## Ge3Si2C (I-4m2), neutral missing Ge atom (v_Ge) (next to 4 Si), 54 atoms per supercell
GFN1-xTB (tight binding) results
N(E) within ~0.4 eV of EF: 0.182 states/eV per atom

## Ta2W3C5 (Cm), W-site vanadium (site 2 of 2), 1-in-9 replacement
HSE06 hybrid DFT results
N(E) within ~0.4 eV of EF: 0.443 states/eV per atom

## Mo4W2Si3 (C2)
DFT (PBEsol) results
N(E) within ~0.4 eV of EF: 0.497 states/eV per atom
ΔE_mix vs. P-31m W2Si and P-31m Mo2Si: -6.556 meV atom⁻¹

## TiSi3TaC5 (P3m1), neutral missing Ti atom (v_Ti), 40 atoms per supercell
DFT (PBEsol) results
N(E) within ~0.4 eV of EF: 0.214 states/eV per atom

## MgHf2In3 (Cmmm), Mg-site Al (Al_Mg), 1-in-6 replacement
DFT (PBEsol) results
energy of substitution: 0.11 eV

## Hf2NbAl (P4/mmm), neutral Al-on-Hf antisite, 32-atom cell
DFT (PBEsol) results
N(E) within ~0.4 eV of EF: 0.884 states/eV per atom

## BeZnSe2 (Cm), neutral Cu interstitial defect (Cu_i), supercell size: 32 atoms, reference: pure elements
SevenNet-l3i5+D3(BJ) (machine-learned potential) results
formation enthalpy: 1.31 eV

## Au2Zn2Al (P2/c), Si substituting for Al, 1 in 6
HSE06 hybrid DFT results
energy of substitution: 1.15 eV

## KZn2BO3Br2 (R32), Cd substituting for Zn, 1 in 14
r2SCAN+D3(BJ)-ATM results
energy of substitution: 0.81 eV

## Ca2Pt6Si3 (P31m)
HISS results
N(E) within ~0.4 eV of EF: 0.279 states/eV per atom

## Sc2TaBC (C2)
HSE06 hybrid DFT results
N(E) within ~0.4 eV of EF: 0.364 states/eV per atom
ΔE_mix vs. C2/c Sc2TaC2 and C2/c Sc2TaB2: -10.60 meV atom⁻¹

## SrRhNiGa2 (I-4m2), neutral Sr-on-Rh antisite (Sr_Rh), supercell size: 25 atoms, reference: pure elements
DFT (PBEsol) results
formation enthalpy: 3.65 eV

## WMo3Se7Te (P3m1), W-site In (In_W), 1-in-4 replacement
r2SCAN+D3(BJ) results
energy of substitution: 4.12 eV

## BaAg2HfSe4 (I222), (001) slab, 12.8 Å thick layer
HSE06 hybrid DFT results
ionization energy: 5.54 eV

## La2CoAg (P2_1/m), (110) slab, 10.3 Å thick layer
r2SCAN+rVV10 results
N(E) within ~0.2 eV of EF: 0.747 states/eV per atom

## Sr4HgPb2 (R-3m), Sc substituting for Sr (7-fold site), 1 in 16
r2SCAN+rVV10 results
remark: doubtful: the moment doesn't fit the electron count, so bands are partly filled on this k-mesh
total magnetic moment per cell: 0.709 μB
maximum atom-resolved spin moment: 0.158 μB